Crystal & Theory & Remark & Rate per path of descending the step by exchange (25 °C) [s⁻¹] & Rate per path of descending the step by exchange (100 °C) [s⁻¹] & Rate per path of descending the step by exchange (250 °C) [s⁻¹] & Rate per path of descending the step by exchange (400 °C) [s⁻¹] \\
\hline
Zn/Al(100), single adatom at a close-packed step & transition-state theory on RPBE with r²SCAN+rVV10's prefactor & the same calculation in r2SCAN+rVV10 missed its lab check on barriers; the prefactor is assumed, and may be tenfold off & 5700 & 370000 & 4.3e+07 & 5.9e+08 \\